DFT results

Within DFT-HSE06, Ge2Mn6P (space group P-62m) is found to have a calculated band gap of 0.00 eV.